Simulation summary

GGA-PBEsol gives a Cd-on-Li substitution in ordered Na0.5Li0.5Ta0.5Nb0.5O3 (R3, No. 146) (1 out of 4) a net spin magnetic moment per cell of 0.972 μB and a largest on-site spin moment of 0.149 μB.

DFT-LDA gives a neutral Be vacancy (site 1 of 3) in Be3Cu (C2/m) (24-atom cell) an average outward relaxation of the first-neighbor shell around the defect of -0.029 angstrom and a greatest distance moved by any host atom of 0.198 angstrom.

WC predicts that the hcp rhenium(11-20) surface (9.7 Å slab) (remark: doubtful: it includes the strain energy of another functional's geometry) has a surface energy σ of 3.4 J/m^2.

GGA-PBEsol predicts that a slab cut parallel to the (100) plane of ordered W0.8Mo0.2 (thickness ≈ 13 Å, indexed as {211} in the underlying cubic cell, Ru substituted for the outermost W) has an electron work function of 4.7 eV.

GGA-PBEsol predicts that neutral interstitial As in ordered Ga0.5Al0.5P0.5As0.5 (P3m1, No. 156) (36-site supercell, all Δμ = 0 relative to the elemental phases) (remark: doubtful) has an E_f of 2.8 eV.

PBE0@PBE predicts that the ordered Ga0.5Al0.5Sb(11-20) surface (P3m1, No. 156) (11.0 Å slab) has a calculated energy gap of 2.0 eV.

MACE-MPA-0 (machine-learned potential) gives the GeSi2N4(010) surface (P2_1/m, No. 11) (4.5 Å slab) a surface energy σ of 2.3 J/m^2.

GGA-PBE gives the ordered Mg0.5Zn0.5O(100) surface (Cmmm, No. 65) (15.5 Å slab) (remark: doubtful: it includes the strain energy of another functional's geometry) a surface energy σ of 3.0 J/m^2.